First-principles data

Task: estimate the HSE06 result for a (311)-cut slab of Ag (metallic silver) (thickness ~10 Å, Pd replacing the outermost Ag atoms).
Answer: density of states within about 0.2 eV of the Fermi energy 0.265 states/eV per atom

Task: estimate the BEEF-vdW result for Ti₂NbSi₆ (C222, #21).
Answer: density of states within about 0.2 eV of the Fermi energy 0.311 states/eV per atom

Task: estimate the HSE12s result for V₅MnRu₄(110) (P4/mmm, #123) (8.3 Å slab).
Answer: computed energy band gap 0.00 eV

Task: estimate the r2SCAN result for LiB₆C (Amm2, #38).
Answer: cell parameter a 4.693 Å, length of lattice vector b 8.987 Å and c-axis lattice parameter 5.635 Å